| Compound | Space group | Case | Theory | Remark | Result |
|---|---|---|---|---|---|
| asymmetrical 68° grain boundary (-2 1 1 3)/(-2 1 1 -8) of hcp Ru | - | - | DFT (PBEsol) | not checked against measurements | GB energy 2.27 J m⁻² |
| isolated system of one neutral argon atom and one neutral potassium atom | - | lowest state found, E(AB) − E(A) − E(B) | scalar-relativistic Hartree-Fock | not checked against measurements | interaction energy at a separation of 0.15 Å 11839.6 eV; interaction energy at a separation of 0.2 Å 6807.1 eV; interaction energy at a separation of 0.25 Å 4366.7 eV; interaction energy at a separation of 0.3 Å 2982.4 eV; interaction energy at a separation of 0.35 Å 2053.1 eV; interaction energy at a separation of 0.4 Å 1461.8 eV |
| CNH(a) → NH(a) + C(a), HfN(100), Hf/N termination | - | - | harmonic transition-state theory on RPBE//rev-vdW-DF2 | the program warned about an electronic state; the barrier may be too low, as DFT didn't follow the whole path | log10 of the forward rate coefficient in s⁻¹ at 200 °C -2.1; log10 of the forward rate coefficient in s⁻¹ at 300 °C 0.5; log10 of the forward rate coefficient in s⁻¹ at 400 °C 2.3; log10 of the reverse rate coefficient in s⁻¹ per surface site at 300 °C, for unit coverages of the reacting species 4.0 |
| quartz (SiO2) | P3_221, #154 | copper interstitial (Cu_i), net magnetization 1 μB (q = 0), 0 μB (q = -1), metastable geometry for q = -1 | HISS | one charge is never the lowest (negative U) | generalised configuration coordinate offset ΔQ between the 0 and -1 charge states 3.32 amu^½ Å; largest single-atom relaxation between charge states 0 and -1 0.28 Å |
| cubic Au3Cd | Pm-3m, #221 | at the r2SCAN equilibrium geometry | DFT (PBEsol) | - | mean Fermi velocity vF 12.5 ×10⁵ m/s |
| O vacancy with two H inside, in amorphous InGaZnO (cation ratio In:Ga:Zn = 2:1:2) | - | site-averaged | r2SCAN meta-GGA | a learned potential made the glass; not checked against measurements | insertion energy per H into the vacancy from H2 gas, empty charge state 0, filled charge state 0, EF = CBM (negative means favourable) 0.12 eV; insertion energy per H into the vacancy from H2 gas, empty charge state +2, filled charge state 0, EF = CBM (negative means favourable) 0.34 eV |
| orthorhombic ZrSi | Cmcm, #63 | 0.2 atomic percent excess silicon | PBEsol + dilute-defect thermodynamics | the same calculation in r2SCAN missed its lab check on diffusion in compounds; a lower path may exist | effective Arrhenius activation energy at 300 °C for vacancy-mechanism diffusion along [010] via V_Si, vacancy formation included 9.06 eV; effective Arrhenius activation energy at 300 °C for vacancy-mechanism diffusion along [010] via V_Zr, vacancy formation included 5.77 eV; Arrhenius activation energy of Db for the Si antisite-vacancy pair at 300 °C, including defect formation and migration 4.07 eV; Arrhenius activation energy of Db for the Zr antisite-vacancy pair at 300 °C, including defect formation and migration 14.78 eV; Q2V,eff (∥ b, 300 °C), E_f,2V + Em,2V 7.17 eV; Q_eff for Si interstitial-mediated diffusion, ∥ b, 300 °C (E_f + Em) 5.60 eV |
| a-SiO2 on (001)-oriented β-Ga2O3 | - | Si atom (bonded to 4 O at 1.60 to 1.68 Å; 0.4 Å into the amorphous SiO2 from the interface) in a stack | PBEsol ΔSCF on HSE06 geometries | atoms' shifts narrowly missed their lab check; one small model of the interface; the frozen core made Si's shifts 12% too large in test molecules | Si 2p binding energy shift relative to the average inside the amorphous SiO2 -0.45 eV; initial-state (IS) term of the Si 2p core-level shift (CLS) with the mean line inside the amorphous SiO2 taken as zero -0.05 eV; final-state contribution to the Si 2p core-level shift relative to the mean line inside the amorphous SiO2 -0.40 eV |
| cubic Li2RhAl | F-43m, #216 | at the r2SCAN equilibrium geometry | r²SCAN with spin–orbit coupling + Boltzmann transport with a constant mean free path | not checked against measurements | orbital contribution to the transverse MR ratio (3-axis avg., B·λ = 100 T·nm) 0.62 %; orbital contribution to the transverse MR ratio (3-axis avg., B·λ = 1000 T·nm) 22 %; longitudinal orbital MR (three-axis average, field × mean free path = 100 T nm) 0.20 %; longitudinal orbital MR (three-axis average, field × mean free path = 1000 T nm) 5.0 % |
| Si(111):F with one F per top Si | - | etch step (*Si)3SiF + CF2(g) → (*Si)2SiF-CF2-*Si (CF2 inserting into the Si-Si back bond), 1.15 nm² supercell | transition-state theory on r²SCAN+rVV10 | this method missed its lab check on barriers | log10 of the reaction rate per free site (s⁻¹) from the gas at 1 Torr and 25 °C 0.5; log10 of the reaction rate per free site (s⁻¹) from the gas at 1 Torr and 250 °C 0.7; log10 of the reaction rate per free site (s⁻¹) from the gas at 1 Torr and 600 °C 1.0; log10 of the first-order rate constant in s⁻¹ for reaction of the adsorbed reactant at 25 °C 8.2; log10 of the first-order rate constant in s⁻¹ for reaction of the adsorbed reactant at 250 °C 9.6 |
| a Si dangling bond (backed by three O) near the interface of nitrided SiO2 on Si0.75Ge0.25(110) strained to Si | - | 6.1 Å into the amorphous SiO2 from interface 1 | HISS | one site in one model; one charge is only metastable; the same calculation in HSE06 missed its lab check | (0/-1) charge transition level above the VBM of Si0.75Ge0.25 2.26 eV |
| (2×1) oxygen-covered W(110) surface (½ ML in threefold sites) | - | reaction BuSH → SBu* + H* (by S-H scission, with the H going to the surface's O; BuSH = butanethiol), surface cell area 1.13 nm² | rev-vdW-DF2//r²SCAN+rVV10 | r2SCAN+rVV10 missed its lab check on barriers | activation barrier relative to the adsorbed state 0.39 eV; ΔE‡ relative to the separated reactants -0.84 eV |
| breaking of the Si-N bond of the SiN_x model cluster Si(NH2)3-NH2 by the HF/H3O⁺ pair in water | - | associative mechanism, 3 additional explicit waters, preformed etchant complex at 1 mol/L | LC-ωPBE-D3(BJ)/SMD//B3LYP-D4 | this method missed its lab check | G(product complex) − G(separated reactants) at 25 °C -213.1 kJ/mol |
| dissociation of B(GeH3)Cl2 into B(GeH3)Cl and Cl in the gas phase | - | - | B2GP-PLYP-D3(BJ)//ωB97X-D3(BJ) | not checked against measurements | ΔE_diss(0 K) 5.03 eV |
| reaction (CH3)3CNH2* + O* → (CH3)3CNH* + OH* on the Mo(110) surface | - | - | optB88-vdW//rev-vdW-DF2 | not checked against measurements | ΔrE for separately adsorbed species 0.28 eV |
| bare anatase TiO2(101) | - | reaction Ti* + H(Me2amd)(g) → Ti(Me2amd)* + H* (on O) (Me2amd = N,N'-dimethylacetamidinate) at a top Ti atom (originally bonded to 5 O), 1.55 nm² cell | HSE06-D3(BJ)//r²SCAN+rVV10 | not checked against measurements; a state may be metastable | energy change on ligand uptake -1.15 eV |